Calculated properties

ωB97X-D3(BJ) predicts that the product complex of the gas-phase protolysis TaCp(CO)4 + HI → TaI(CO)4 + CpH (singlet) has a Ta-C bond length (bond that breaks during the reaction) of 2.29 angstrom, a Mayer bond order for the tantalum–carbon bond that undergoes cleavage in the reaction of 2.25, a H-I bond length (bond that breaks during the reaction) of 4.85 angstrom, a Mayer bond order for the hydrogen–iodine bond that undergoes cleavage in the reaction of 0.00, a separation of the tantalum and iodine atoms between which the reaction forms a bond of 2.80 angstrom and a bond order (Mayer) of the Ta–I bond formed on going from reactants to products of 0.87.

ωB97X-D3(BJ) predicts that the reactant complex of the gas-phase insertion Ta(CH3)3Cl2 + SiCl2 → Ta(SiCl2CH3)(CH3)2Cl2 (singlet) has a Ta-C bond length (bond that breaks during the reaction) of 2.15 angstrom, a Mayer bond order for the tantalum–carbon bond that undergoes cleavage in the reaction of 1.14, a separation of the tantalum and silicon atoms between which the reaction forms a bond of 3.68 angstrom, a bond order (Mayer) of the Ta–Si bond formed on going from reactants to products of 0.02, a separation of the silicon and carbon atoms between which the reaction forms a bond of 3.61 angstrom and a bond order (Mayer) of the Si–C bond formed on going from reactants to products of 0.00.